Compound & Symmetry & System & Functional & Remark & Result \\
\hline
Li8NbO6 & R-3 & S substituting for O, 16.7% S & HSE06 & doubtful: a missing or small moment may come from starting with too little spin, or none & electronic density of states near the Fermi level (within about 0.4 eV) 0.169 states/eV per atom \\
Sc4SiTe3 & I4/mmm & Sb substituting for Si, 1 in 4 & HSE06 & - & electronic density of states near the Fermi level (within about 0.4 eV) 0.372 states/eV per atom \\
AuTa$_{4}$SiC$_{2}$ & P-6m2 & point defect V$_{\mathrm{C}}^{0}$, 32-atom host supercell & r2SCAN & - & electronic density of states near the Fermi level (within about 0.4 eV) 0.442 states/eV per atom \\
Sn$_{4}$InCu$_{3}$Sr$_{2}$ & C222 & point defect Ca$_{\mathrm{Sr}}$, 1/6 substitution & r2SCAN & - & electronic density of states near the Fermi level (within about 0.4 eV) 0.284 states/eV per atom \\
MgWPt2 & P4/mmm & - & r²SCAN+SOC & - & electronic density of states near the Fermi level (within about 0.4 eV) 0.465 states/eV per atom \\
Y6PdBi2 & P31m & - & HISS & - & electronic density of states near the Fermi level (within about 0.4 eV) 0.889 states/eV per atom \\
Al4NAs3 & C2 & neutral N-on-As antisite (site 1 of 2), 48-atom cell & PBEsol & - & electronic density of states near the Fermi level (within about 0.4 eV) 0.158 states/eV per atom \\
pyrite-type IrO$_{2}$ & - & - & LDA & - & electronic density of states near the Fermi level (within about 0.4 eV) 0.624 states/eV per atom \\
Mg3Y3Pt2Al & P31m & - & r2SCAN & - & electronic density of states near the Fermi level (within about 0.4 eV) 0.660 states/eV per atom \\
NdMg$_{12}$ & C2/m & point defect H$_{\mathrm{i}}^{0}$, 26-atom host supercell & PBEsol & doubtful: the cells may be in different spin or electronic states, so their differences needn't come from the stated change & electronic density of states near the Fermi level (within about 0.4 eV) 1.096 states/eV per atom; DOS spin polarization near E$_{F}$ 61.10 %; net spin magnetic moment per cell 7.794 μB; maximum site-projected spin moment 3.276 μB \\
In3Al5N7P & P3m1 & neutral In-on-Al antisite (site 5 of 5), 48-atom cell & r2SCAN & - & electronic density of states near the Fermi level (within about 0.4 eV) 0.126 states/eV per atom \\
Ni$_{2}$Pd$_{3}$CoFe$_{6}$ & P4mm & point defect Cu$_{\mathrm{Pd}}$ (site 3 of 3), dopant: Cu, 16.7% & r2SCAN & - & electronic density of states near the Fermi level (within about 0.4 eV) 0.660 states/eV per atom; DOS spin polarization near E$_{F}$ -60.71 %; net spin magnetic moment per cell 44.65 μB; maximum site-projected spin moment 3.185 μB \\
ReUB$_{3}$ & P6$_{3}$/mmc & point defect Sc$_{\mathrm{U}}$, 1/12 substitution & rMS-RPBEl & doubtful & electronic density of states near the Fermi level (within about 0.4 eV) 0.631 states/eV per atom \\
Ni$_{9}$Ge$_{2}$As & P4/mmm & - & PBEsol & doubtful: the average over energy may be far from the value at the Fermi level itself, and can even change the other way & electronic density of states near the Fermi level (within about 0.4 eV) 0.646 states/eV per atom \\
D019 Co$_{3}$Mo & - & point defect Pb$_{\mathrm{Co}}$, 1/18 substitution & r2SCAN & doubtful & electronic density of states near the Fermi level (within about 0.4 eV) 0.807 states/eV per atom; DOS spin polarization near E$_{F}$ 6.87 %; net spin magnetic moment per cell 9.426 μB; maximum site-projected spin moment 1.193 μB \\
NiPdFe & P-6m2 & - & LDA & - & electronic density of states near the Fermi level (within about 0.4 eV) 0.874 states/eV per atom; DOS spin polarization near E$_{F}$ -55.16 %; maximum site-projected spin moment 2.831 μB \\